DFT results

Crystal, Space group, Case, measured, Method, Remark, Theoretical VBM–CBM gap [eV]
NdSb, I4/mmm, strained +4.5% in shear between [100] and [001], -, GGA-PBEsol, -, 0.00
Ni₃Mg₄, C2/m, "-4.5% (001) biaxial strain, out-of-plane dimension fixed", -, LDA, -, 0.00
SnHf₂O₆, P3̄m1, -, -, GGA-PBEsol, -, 2.62
GaInSSe, P3m1, +1.5% (0001) biaxial strain, -, PBE+D3(BJ), -, 0.43
Pb₂KPF₂, P6̄m2, at 2 gigapascals, -, GGA-PBEsol, -, 0.34
GeSiO₄, P2₁/c, -, -, HSE06@PBE, -, 4.72
Sn₃Ti₂O₁₀, Cmmm, strained +1.5% in shear between [001] and [010], -, HSE06+D3(BJ), -, 3.31
BiSbSeTe₂, R3m, -, -, HSE06@PBE, doubtful: the gap is so narrow that the bands may be crossed or inverted, 0.02
double perovskite AgCs₂AsCl₆, -, -, -, HSE06@PBE, -, 2.31
MoSe2, -, sheet, -, PBE0@PBE, -, 2.74
Li3Cd, Fm-3m, -, -, vdW-DF2, -, 0.00
TiZrSr₂O₆, I4/m, -, -, HSE, -, 4.21
SnHfO₄, Cmmm, -1.5% (001) biaxial strain, -, HSE06@PBE, -, 4.31
SiO₂, P6₄22, +3% (0001) biaxial strain, "unstrained SiO2 (amorphous, fused silica): band gap 9.0 eV (298 K)", WC, -, 5.83
YCsO₂, P6₃/mmc, at 6 gigapascals, -, mBJ, -, 3.85
cubic WNa₂O₄, -, -, -, HSE06@PBE, -, 6.53
VW₂S₄Se₂, -, freestanding sheet, -, GGA-PBEsol, -, 0.00
FePd, R-3m, spins alternating (0001) planes, -, GGA-PBE, -, 0.00
PbZrO3, Amm2, at 3 GPa, -, HSE, -, 3.66
SnS₂, P6₂22, -, "SnS2 (CdI2 type, berndtite, P-3m1): band gap 2.2 eV", HSE, -, 1.80
SiGe, Pmna, -, "Si0.5Ge0.5 (alloy, amorphous): optical gap 1.45 eV (film, hydrogenated a-Si,Ge:H, about 50 at.% Ge, glow discharge, Tauc plot)", GFN1-xTB (tight binding), -, 0.27
Zn₅Cd₂MgSe₈, P3m1, -, -, HSEsol, -, 1.78
LuSbBi, C2, -, -, GGA-PBE, -, 0.00
TiHfO₄, P4̄m2, in the unit cell of HfZrO₄, "TiHfO4 (orthorhombic, Pbcn): optical gap 3.42 eV (film, annealed, indirect allowed transition, XPS Hf:Ti 0.38:0.62, optical absorption)", revPBE, -, 2.06